We ran r2SCAN+rVV10 on the reaction Se-Se + HF → Se-F + H-Se of one molecule with one Se-Se bond in amorphous GeSe2 network (at one 2.41 Å bond picked for a low transition state and for a low product, with the attacked Se bonded to 1 Ge and 1 Se, and the leaving Se to 1 Ge and 1 Se at an angle of 86° to the bond) (remark: barely checked against measurements; a learned potential made the glass; probably about 0.2 eV too low, to judge by coupled cluster on molecules) and found that its transition-state energy (relative to the free gas and the empty glass) is 0.87 eV and its activation barrier (from the molecule's lowest state beside the bond) is 1.42 eV. When CHCCCH2CHC on Ir(111) is calculated with optB88-vdW//rev-vdW-DF2 (remark: the same calculation in rev-vdW-DF2 missed its lab check), the formation energy (against CH4(g) and H2(g)) is 5.90 eV. We ran HSE06 at r2SCAN's lattice on interstitial O next to interstitial O in monoclinic ZrO2 (space group P21/c) (charge +2, C1 symmetry, local vibrational mode: the highest of 2, mainly a stretch of O-O) (remark: its lab check passed, but had no case like this) and found that its harmonic wavenumber is 982 cm-1. We ran RPBE on rescaled r2SCAN geometries on interstitial Ar in cubic elemental rhodium (space group Fm-3m) (most stable site, Ar next to 4 Rh, Ar taken from Ar gas) (remark: not checked against measurements; the small cell strains the interstitial, raising its energy) and found that its solution energy (without zero-point energy) is 12.30 eV and its solution energy (with zero-point energy from r2SCAN) is 12.37 eV. When a Ga atom (bonded to 4 O; 3.19 Å from the defect) at an O vacancy (charge 0; the missing O was bonded to 1 In, 2 Ga and 1 Zn; nearest metals Ga at 1.6 Å, In at 1.6 Å, Zn at 1.9 Å, Ga at 3.2 Å and Ga at 3.2 Å) in a-InGaZnO (In:Ga:Zn = 1:2:1) is calculated with HSE06 on r2SCAN geometries (remark: such values missed their lab check; a learned potential made the glass; includes a lasting rearrangement of the glass), the quadrupole coupling C_Q of ⁷¹Ga is 20.8 MHz. We ran r2SCAN+rVV10 on fluorinated monoclinic-phase HfO2(001), 7.6 bridging F per nm², after adsorbing 1.9 HF per nm² (1.05 nm² cell) (remark: from a provisional projection; the starting surface has a lower form) and found that its mean ICOHP of the intact back bonds to F, O before the modification (surface Hf bonded to 1 F of the added atoms) is -5.07 eV and its mean ICOHP of the intact back bonds to F, O after the modification (surface Hf bonded to 1 F of the added atoms) is -4.19 eV. We ran r2SCAN with semicore states on a Ga atom (bonded to 5 O at 1.89 to 1.99 Å) in a-InGaZnO (In:Ga:Zn = 10:1:1) (defect-free, quenched sample 2) (remark: such values missed their lab check; a learned potential made the glass) and found that its quadrupole coupling C_Q of ⁷¹Ga is 7.8 MHz. We ran r2SCAN+rVV10 on the reaction GeH4(g) → GeH3* + H* (dissociative adsorption) at neighbouring atoms of two dimers in one row (bare Ge and bare Ge) on clean Ge(001)-(2×1) (2.56 nm² cell) and found that its length of the new Ge-Ge bond in the product is 2.42 Å and its length of the new H-Ge bond in the product is 1.55 Å. When the Σ5 (210)[001] symmetric tilt grain boundary in θ-CuAl2 is calculated with r²SCAN (remark: may include another fault beside the boundary), the shortest Al-Al distance is 2.61 Å, the shortest Al-Cu distance is 2.37 Å and the shortest Cu-Cu distance is 2.34 Å. When the gas-phase dissociation TiMeCl → TiMe + Cl is calculated with PBE0-D3(BJ)//ωB97X-D3(BJ) (remark: not checked against measurements), the bond dissociation energy at 0 K is 4.87 eV. When Mn on Si's site in beta-Si3N4 (space group P63/m) (charge -2, 5 unpaired electrons, no free-carrier scattering, 1e20 defects/cm³) is calculated with r2SCAN + T-matrix and Boltzmann transport (remark: this method missed its lab check on dopants that give free carriers; the defect's scattering is probably a little low; leaves out scattering by the defect's spin or reorientation; this method makes the pure crystal's conductivity far too high), the mean phonon-defect scattering rate (2 THz) is 1.9 ns⁻¹, the mean phonon-defect scattering rate (3 THz) is 37 ns⁻¹, the mean phonon-defect scattering rate (4 THz) is 180 ns⁻¹, the mean phonon-defect scattering rate (6 THz) is 190 ns⁻¹, the mean phonon-defect scattering rate (8 THz) is 190 ns⁻¹ and the mean phonon-defect scattering rate (12 THz) is 150 ns⁻¹. When the (40-43)[1-210] STGB in hcp Ru is calculated with r²SCAN, the shortest Ru-Ru distance is 2.47 Å.